When a neutral Ga vacancy defect (site 1 of 3) in InGa3Al3N7 (space group R3m) (42-atom host supercell, chemical potentials taken from the elemental phases) is calculated with r²SCAN+rVV10 (remark: doubtful: it includes the strain energy of another functional's geometry), the defect formation energy is 7.33 eV. When the neutral Se self-interstitial in Ti4C2AsSe (space group P-6m2) (32-atom host supercell, chemical potentials taken from the elemental phases) is calculated with r²SCAN, the defect formation energy is 5.02 eV. When a neutral Pd vacancy in Rb2PdSSe (space group Imm2) (35-atom cell, from the pure elements) is calculated with r²SCAN+D3(BJ), the defect formation energy is 2.62 eV. We ran PET-MAD-S 1.6 (machine-learned potential) on a neutral Ca vacancy (next to 8 Ca and 6 In) in Ca4In3 (space group R-3) (28-atom cell, In-rich) and found that its defect formation energy is -0.59 eV. When neutral H at an interstitial site in CaIn2SnO6 (space group R3) (30-atom host supercell, chemical potentials taken from the elemental phases) is calculated with TPSS (remark: doubtful: it includes the strain energy of another functional's geometry), the defect formation energy is 1.16 eV. When a neutral Nb vacancy defect in Ca4HfNb3N8 (space group R-3m) (32-atom host supercell, chemical potentials taken from the elemental phases) is calculated with HSE06 (remark: doubtful: it includes the strain energy of another functional's geometry), the defect formation energy is 5.69 eV. We ran SevenNet-0 (machine-learned potential) on a neutral Al vacancy defect (next to 4 Ag and 8 Al) in TiAgAl2 (space group P4mm) (32-atom host supercell, chemical potentials taken from the elemental phases) and found that its defect formation energy is 0.69 eV. We ran r²SCAN on a neutral Sr antisite on the Zn site in SrMg2Zn2 (space group I4/mmm) (25-atom host supercell, chemical potentials taken from the elemental phases) and found that its defect formation energy is 1.98 eV. We ran PET-MAD-S 1.6 (machine-learned potential) on a neutral Nb vacancy defect in Nb2PtPd9 (space group P4/mmm) (24-atom host supercell, chemical potentials taken from the elemental phases) and found that its defect formation energy is 1.88 eV. We ran PBEsol on neutral Cu at an interstitial site in HgZn2SeTe2 (space group P3m1) (36-atom host supercell, chemical potentials taken from the elemental phases) (remark: doubtful) and found that its defect formation energy is 1.37 eV. We ran MACE-MPA-0 (machine-learned potential) on a neutral S vacancy defect (next to 2 La and 4 Tl) in LaTl5S4 (space group P-1) (30-atom host supercell, chemical potentials taken from the elemental phases) and found that its defect formation energy is 2.32 eV. We ran LDA on a neutral N vacancy defect (site 8 of 8) in Sc4InGa3N8 (space group P3m1) (48-atom host supercell, chemical potentials taken from the elemental phases) (remark: doubtful: it includes the strain energy of another functional's geometry) and found that its defect formation energy is 3.90 eV. We ran AM05 on a neutral Cu vacancy defect in CaMg2Cu4 (space group I4/mmm) (28-atom host supercell, chemical potentials taken from the elemental phases) (remark: doubtful: it includes the strain energy of another functional's geometry) and found that its defect formation energy is 0.71 eV. When a neutral In antisite on the Rh site in RhIn2 (space group I4/mcm) (Rh-rich case, periodic cell with 24 atoms) is calculated with r²SCAN, the defect formation energy is 2.79 eV. When a neutral Sn vacancy (site 1 of 6) in Sn3Ge2 (space group Cm) (30-atom cell, Ge-rich) is calculated with PBEsol, the defect formation energy is 1.51 eV. We ran PBEsol on a neutral Sc vacancy defect in ScAu4Zn3 (space group P4/mmm) (32-atom host supercell, chemical potentials taken from the elemental phases) and found that its defect formation energy is 2.64 eV. We ran MACE-MPA-0 (machine-learned potential) on a neutral Si vacancy defect (site 8 of 9) in ordered Ge2.5Si4.5C (space group Pm) (32-atom host supercell, chemical potentials taken from the elemental phases) and found that its defect formation energy is 1.33 eV. We ran PET-OMat-S (machine-learned potential) on a neutral Ni vacancy defect in a sheet of NiTeS (36-atom host supercell, chemical potentials taken from the elemental phases) and found that its defect formation energy is 1.03 eV. We ran PBEsol on a neutral Se vacancy defect (2-fold site) in PbSe3 (space group Pnma) (Pb-rich case, periodic cell with 32 atoms) and found that its defect formation energy is 0.51 eV. When a neutral Hf antisite on the Zr site (next to 6 Bi, 2 Hf and 2 Zr) in ordered Hf0.25Zr0.75Bi (space group Pmmn) (32-atom host supercell, chemical potentials taken from the elemental phases) is calculated with r²SCAN+SOC (remark: doubtful: it includes the strain energy of another functional's geometry), the defect formation energy is 0.44 eV. When a neutral Al vacancy defect (site 2 of 3) in Y2NiAl8 (space group P4/mmm) (33-atom host supercell, chemical potentials taken from the elemental phases) is calculated with rMS-RPBEl (remark: doubtful: it includes the strain energy of another functional's geometry), the defect formation energy is 1.53 eV. We ran r²SCAN on a neutral S vacancy defect in La3SeS2 (space group P-3m1) (24-atom host supercell, chemical potentials taken from the elemental phases) and found that its defect formation energy is 5.23 eV. We ran r²SCAN+rVV10 on a neutral Sb vacancy defect (site 1 of 4) in Ge2Sb4STe7 (space group Pm) (28-atom host supercell, chemical potentials taken from the elemental phases) (remark: doubtful: the cells may differ in a second way, such as a distortion that only some of them made, so their differences needn't come from the stated change) and found that its defect formation energy is 1.08 eV. When the neutral Os self-interstitial in RuOsTe4 (space group P2/m) (24-atom host supercell, chemical potentials taken from the elemental phases) is calculated with HSE06 (remark: doubtful: it includes the strain energy of another functional's geometry), the defect formation energy is 3.15 eV.